formula, functional, remark, valence offset (film less substrate) [eV], conduction offset (film less substrate) [eV]
Mg3NF3 (100)/cubic SrZrO3 (100) interface, r²SCAN+rVV10 with HSE06 band edges, -, 0.284, 0.918
SnO (001)/BaZrO3 (100) interface, r²SCAN+rVV10 with HSE06 band edges, -, 2.10, -2.33
"MgAl2O4 (100)/GaAs (100) interface, coincidence cell 2", r²SCAN+rVV10 with HSE06 band edges, -, -3.75, 2.21
"LiF (100)/CaZn2P2 (10-11) interface, coincidence cell 2", r²SCAN+rVV10 with HSE06 band edges, -, -5.84, 4.51
Cs2SnCl6 (110)/InP (110) interface, r²SCAN+rVV10 with HSE06 band edges, -, -2.46, 0.0752
Ca2SiO4 (010)/AgCoO2 (0001) interface, r²SCAN+rVV10 with HSE06 band edges, -, -2.34, 0.799
ZnTe (110)/NdN (100) interface, r²SCAN+rVV10 with HSE06 band edges, 4f levels left out, 0.119, 1.66
"P4/nmm Ba2OTe(001) on Fm-3m HoN(100), fit 2", r²SCAN+rVV10 with HSE06 band edges, 4f levels left out, -0.819, 0.767
"P-3m1 Nd2O2Se(0001) on Fd-3m Si(111), fit 2", r²SCAN+rVV10 with HSE06 band edges, 4f levels left out, -1.65, 0.214
BiOBr (001)/TiO2 (100) [P4_2/mnm] interface, r²SCAN+rVV10 with HSE06 band edges, -, 0.551, -0.0292
"P4/nmm LaOF(100) on Pm-3m BaSnO3(110), fit 2", r²SCAN+rVV10 with HSE06 band edges, -, 0.490, 4.30
Gd3NbO7 (111)/CsS (011) interface, r²SCAN+rVV10 with HSE06 band edges, 4f levels left out, -1.35, 0.210
CaPdF6 (01-12)/ZnO (11-20) interface, r²SCAN+rVV10 with HSE06 band edges, -, -2.52, -0.608
BaZnOS (010)/CuGaS2 (101) interface, r²SCAN+rVV10 with HSE06 band edges, -, -1.22, -0.0213
SnS2 (0001)/rhombohedral Al2O3 (0001) interface, r²SCAN+rVV10 with HSE06 band edges, -, -0.366, -6.28
InNbO4 (110)/InP (110) interface, r²SCAN+rVV10 with HSE06 band edges, -, -2.60, 0.884